Calculations on gaseous NbF5(SMe2) (name: (dimethyl sulfide)pentafluoroniobium) with binary-encounter-Bethe (BEB) theory on Hartree-Fock orbitals with an ωB97M-V threshold (remark: not checked against measurements) yield a peak total electron-impact ionization cross section of 15.7 Å² and an electron energy at the peak of the ionization cross section of 100 eV. With GGA-PBEsol, we obtain for a single Sn adatom on monolayer MoSe2 (remark: the same calculation in r2SCAN+rVV10 missed its lab check on metal adatoms) an adsorption energy from the free atom (negative if bound) of -1.133 eV. With r²SCAN, we obtain for a Ga atom (bonded to 4 O; 3.64 Å from the defect) at an O vacancy with two H 3.5 and 4.1 Å away (charge 0; as two H on metals; the missing O was bonded to 1 In and 2 Ga; the metals nearest to the vacant site are Ga at 2.0 Å, In at 2.0 Å, Ga at 2.3 Å, In at 3.0 Å and In at 3.5 Å) in amorphous In-Ga oxide (In:Ga = 1:2) (remark: such values missed their lab check; a learned potential made the glass) a quadrupole coupling C_Q of ⁷¹Ga of -19.5 MHz and a field-gradient asymmetry η of 0.88. Calculations on an In atom (neighbours O at 2.07, 2.11, 2.21 and 2.24 Å; H at 1.75 Å; nearest metal Zn at 3.25 Å; 1.75 Å from the defect) at an O vacancy holding two H (charge 0; as two H on metals; the missing O was bonded to 4 In; nearest metals In at 2.1 Å, In at 2.3 Å, In at 2.4 Å, In at 2.8 Å and Zn at 3.7 Å) in amorphous oxide of In and Zn in the atomic ratio 2:1 with r²SCAN (remark: such values missed their lab check, which had only other elements; a learned potential made the glass) yield a quadrupole coupling C_Q of ¹¹⁵In of -216 MHz and a field-gradient asymmetry η of 0.77. With r2SCAN+rVV10, we obtain for the band of the symmetric Rh-C stretch of CH3 bonded to two Rh (one mode per cell) at the reacting site after the step OMe* → O* + CH3* (earlier: OMe is adsorbed alone) on bare Rh(111) (1.0 nm² cell) (remark: such values missed their lab check in r2SCAN+rVV10; the product may have lower forms) a harmonic wavenumber of 442 cm-1 and a harmonic wavenumber with D in place of H of 416 cm-1. With r²SCAN, we obtain for MoSi2 in P6222 (C40 structure, in tension along [2-1-10], other stresses relaxed) (remark: treated as a metal, though r2SCAN gives it a small gap) a volume change (at 1% tensile strain) of 0.6 %, a volume change (at 2.5% tensile strain) of 1.6 %, a volume change (at 5% tensile strain) of 3.3 %, a volume change (at 7.5% tensile strain) of 5.0 %, a volume change (at 10% tensile strain) of 6.8 % and a volume change (at 12.5% tensile strain) of 8.6 %. Calculations on the reaction Zr(NMe2)3* + F* → Zr vacancy + ZrF(NMe2)3(g) at a top Zr atom (originally bonded to 6 F) on non-crystalline ZrF4 (periodic surface cell, 1.39 nm² in area) with ωB97M-V//r2SCAN+rVV10 (remark: not checked against measurements; a state may be metastable; one site of one small amorphous model) yield a desorption energy of the etch product of 3.35 eV. With r²SCAN, we obtain for an O atom (bonded to 2 In and 2 Ga; 2.80 Å from the defect) at an O vacancy (charge +2; the missing O was bonded to 1 In and 2 Ga; nearest metals In at 1.8 Å, Ga at 2.2 Å, Ga at 2.5 Å, In at 3.2 Å and Ga at 3.5 Å) in amorphous In-Ga-Zn oxide (In:Ga:Zn = 1:4:1) (remark: such values missed their lab check; a learned potential made the glass; includes a lasting rearrangement of the glass) a quadrupole coupling C_Q of ¹⁷O of 4.67 MHz and a field-gradient asymmetry η of 0.21. Calculations on thermal ALD of TiN on N/Ti-terminated TiN(100) from Ti(N(CH3)2)3Cp, then (CH3)3CNH2 (doses: 10 Pa for 2 s then 100 Pa for 10 s, with 5 s purges) with a mean-field microkinetic model on rev-vdW-DF2 (worse than guessing on published processes) (remark: this model missed its lab check; the model lacks some of a nitride's states, so a lack of growth may be false; growth from the precursor alone may be false; the model has no sink for the precursor's carbon, so any that stays limits growth; unlimited, CVD-like growth from an endless supply of gas, with solid TiC favoured) yield a net N growth per cycle (400 °C) of 0.23 atoms/nm² and a net Ti growth per cycle (400 °C) of 0.31 atoms/nm². With rev-vdW-DF2, we obtain for a parallel bilayer of CdI2-type CaBr2 midway between AbC AbC and AbC BcA stacking (stacking listed bottom to top, anions in uppercase) (remark: not checked against measurements; sensitive to the choice of valence shells) an energy relative to AbC AbC stacking of 13.95 meV per unit cell and an interlayer spacing between the facing atomic planes of 3.291 Å. Calculations on the removal of one surface atom as HfF4(g) on aminated monoclinic HfO2(001), with 3.8 bridging NH2 and 3.8 bridging OH per nm², after adsorbing 5.7 HF per nm² (1.05 nm² cell) with rev-vdW-DF2//r2SCAN+rVV10 (remark: not checked against measurements; a rebuilt layer, which a real surface needn't reach; an upper bound; the starting surface has a lower form) yield a removal energy (at the easiest site found, with any ligands taken from the surface) of 5.42 eV. Calculations on zinc blende AlN with Be on 16.7% of the cation sites and Ti on 16.7% of the cation sites (stress-free, one quasi-random Al32Be8Ti8N48 cell) with r2SCAN+rVV10 yield an effective coordination number of Al of 4.0, a mean bond length of Al of 1.887 Å, an effective coordination number of Ti of 4.0, a mean bond length of Ti of 1.910 Å, an effective coordination number of Be of 3.8 and a mean bond length of Be of 1.814 Å. With LAK with a full core hole on r2SCAN geometries, we obtain for an O atom (of a hydroxyl; neighbours Ga at 1.99 Å (which has 5 O), In at 2.25 Å (6 O), In at 2.28 Å (6 O); H at 1.008 Å; 1.01 Å from the defect) at interstitial H (charge +1; as a hydroxyl; nearest metals In at 2.6 Å, In at 2.6 Å, Ga at 2.6 Å, Ga at 2.7 Å and In at 3.0 Å) in amorphous In-Ga-Zn-O (In:Ga:Zn = 3:2:1) (spectrum broadened by 1 eV, photon energies calibrated using the experimental ZnO peak) (remark: such values missed their lab check; a learned potential made the glass) an onset of the O K-edge absorption (where the cross-section reaches 0.25 Mb) of 533.28 eV, a centroid of the O K-edge absorption (over 528 to 548 eV) of 539.60 eV, a peak energy of the O K-edge absorption (1st of 2 peaks) of 535.2 eV and a peak energy of the O K-edge absorption (2nd of 2 peaks) of 539.6 eV. Calculations on the removal of one surface atom as InO(g) on O/InP(110) with 12.2 O atoms nm⁻² adsorbed on the originally clean surface (periodic surface cell, 1.47 nm² in area) with rev-vdW-DF2//r2SCAN+rVV10 (remark: not checked against measurements; a rebuilt layer, which a real surface needn't reach; an upper bound) yield a removal energy (at the easiest site found, with any ligands taken from the surface) of 4.91 eV. With r2SCAN+rVV10, we obtain for a threefold-coordinated Ga atom with one dangling bond and three As neighbours, near the interface between Al2O3 and In0.5Ga0.5As(110) (1.2 Å into the In0.5Ga0.5As from interface 1, the upper (110) face of In0.5Ga0.5As against Al2O3, total charge 0, reaction: Ga-H + H2O → Ga-OH + H2) (remark: one path at one site in one model; the products have a lower arrangement; not checked against measurements) a reverse barrier of 0.86 eV and a reaction energy (final less initial state) of -0.04 eV. With PBEsol on r2SCAN+rVV10 geometries, we obtain for a superlattice of alternating (111) layers of perovskite SrTiO3 and BaZrO3 (1/1 cation-layer stacking, stress-free, I-4 symmetry, a_pc ≤ b_pc ≤ c_pc) (remark: not checked against measurements; its symmetry isn't settled) a mean Born effective charge of Zr along a of 6.61 e, a mean Born effective charge of Zr along b of 6.61 e, a mean Born effective charge of Zr along c of 6.62 e, a mean Born effective charge of Ti along a of 6.61 e, a mean Born effective charge of Ti along b of 6.61 e and a mean Born effective charge of Ti along c of 6.61 e. With HSE06 on r2SCAN geometries, we obtain for an In atom (bonded to 6 O at 2.10 to 2.43 Å) in amorphous oxide of In and Ga in the atomic ratio 2:1 (quenched structure 5, no defects) (remark: such values missed their lab check, which had only other elements; a learned potential made the glass) a quadrupole coupling C_Q of ¹¹⁵In of 252 MHz. Calculations on a freestanding 1.6 nm (110) film of Ta2Si (ditantalum silicide) in I4/mcm (15-atomic-layer slab, both surfaces Ta-terminated, unrelaxed spacing of 0.75 Å to the subsurface Si layer, T = 300 K, transport along [1-1-1]) with r²SCAN (remark: not checked against measurements) yield a ballistic conductance per width of 10.1 G₀/nm, a ballistic conductance per cross-sectional area of 0.489 ×10¹⁵ S/m², a ratio to the bulk's ballistic conductance per area of 1.07 and a ratio to the bulk's conductivity (at the same constant relaxation time) of 0.869. With r2SCAN on HSE06 geometries, we obtain for C on O's site next to Mg on Zr's site in monoclinic ZrO2 in P21/c (charge +1, spin 1/2, on the O site with 3 Zr at a mean 2.09 Å, about C1 symmetry, nucleus: Mg with 4 O at 1.95 to 2.05 Å and 1 C at 2.10 Å, part of the defect, 2.1 Å from the atom with the most spin) (remark: this charge is never the stable one; the sign means little, as η is near 1) a quadrupole coupling eQVzz/h of ²⁵Mg of 7.90 MHz. With r2SCAN ΔSCF on r2SCAN+rVV10 geometries, we obtain for an F atom (bonded to Si of the surface) of reacted ClF3 (split into ClF (with no bond to the surface), CH3F (with CH3 from the slab, with no bond to the surface) and F (on Si)) on α-cristobalite-type SiO2(101) with 4.9 CH3/nm² attached to surface silicon atoms (surface concentration Γ = 0.61 nm⁻²) (remark: not checked against measurements; other products may be lower) a core-level F 1s binding-energy shift (relative to F bonded to Cl in gaseous ClF3, a mean over 3 such atoms) of -1.33 eV, an initial-state part of the F 1s shift (relative to F bonded to Cl in gaseous ClF3, a mean over 3 such atoms) of -1.16 eV and a final-state (screening) part of the F 1s shift (relative to F bonded to Cl in gaseous ClF3, a mean over 3 such atoms) of -0.17 eV. With optB88-vdW//rev-vdW-DF2, we obtain for the decomposition of surface-bound HCHO to surface-bound HCO and H on Ru(0001) with 5.9 coadsorbed CH3 per nm² (slab area 1.02 × 10⁻¹⁴ cm² per cell) (remark: the same calculation in rev-vdW-DF2 missed its lab check on clean surfaces' barriers; any barrier to entering the layer is left out) an energy of the transition state relative to the gas-phase reactant of -1.10 eV. With PBE0-D3(BJ) on r2SCAN+rVV10 geometries, we obtain for the reaction Si-O + HBr → Si-Br + H-O of one molecule with one Si-O bond in non-crystalline Si4O5N2 (scissile bond of 1.62 Å chosen to give a low-energy transition structure, attacked Si center bearing 2 O and 2 N, departing O 2-fold coordinated by Si with a bond angle of 132°) (remark: barely checked against measurements; a learned potential made the glass; probably about 0.2 eV too low, to judge by coupled cluster on molecules; the attacked bond doesn't fully break) a transition-state energy (relative to the free gas and the empty glass) of 0.46 eV and an activation barrier (from the molecule's lowest state beside the bond) of 0.90 eV. Calculations on chromium at the Σ3 (111)[1-10] symmetric tilt grain boundary in fcc copper (substitutional for Cu in the GB plane, 0.66 nm² per solute) with r²SCAN (remark: this method missed its lab check) yield a segregation energy from a substitutional site in bulk Cu (negative if bound) of 0.03 eV. With r²SCAN, we obtain for Si-doped InGaZnO4 (R3m, 4% of Ga sites, 4.9×10²⁰ cm⁻³) (crystalline, separate Ga and Zn layers, periodic dopants (q = 0), undoped r2SCAN cell, w/o SOC) (remark: the same calculation in HSE06 missed its lab check) a rise of the absorption edge (undoped host with as many electrons in rigid bands) of 0.794 eV, an optical effective mass (undoped host with as many electrons in rigid bands) of 0.354 m_e and a unscreened plasma energy (undoped host with as many electrons in rigid bands) of 1.38 eV.